Computed values

PBEsol gives Cu3Se2 (R32) (on the lattice of Pd3Se2) (remark: doubtful) a resistivity ρ at 300 K of 210.7 μΩ cm.
r2SCAN predicts that ZrWGe (P-62m, hexagonal) (remark: doubtful) has a ρab (phonon-limited, 300 K) of 313.6 μΩ cm, a c-axis ρe-ph at 300 K of 129.7 μΩ cm, a total EPC strength λ of 1.608 and an electron mean free path λ (300 K) of 0.940 nm.
AM05 predicts that Ta2Nb3Mn (R-3m, rhombohedral) (remark: doubtful: it includes the strain energy of another functional's geometry) has an E_f of 0.06 eV per atom.
PBEsol predicts that WSn2 (I4/mcm, tetragonal) (remark: doubtful) has a ħω_p,c of 3.101 eV and a c-axis resistivity–mean free path product of 23.80 10⁻¹⁶ Ω m².
r2SCAN gives LaPdPb2Si (I4mm, tetragonal) a ρ of 9.241 g/cm^3, an average nearest-neighbor distance of 2.724 Å, a unit-cell edge length a of 4.793 Å, a lattice parameter c of 10.76 Å and an average nearest-neighbor distance at the 4-coordinate Pb site of 2.854 Å.
HSE06 gives PdSn2 (Pnnm) a near-Fermi-level density of states (DOS, window half-width ≈ 0.2 eV) of 0.350 states/eV per atom.
TPSSh gives In2TiF6 (C2/m, monoclinic) a computed band-gap energy of 1.97 eV.
r²SCAN+D3(BJ) predicts that Au2P2SeS3 (Cm, monoclinic) has a ρ of 5.844 g/cm^3, an average nearest-neighbor distance of 2.148 Å, a unit-cell edge length a of 10.65 Å, a b of 6.492 Å, a lattice parameter c of 6.100 Å and a lattice parameter β (conventional cell) of 121.7 deg.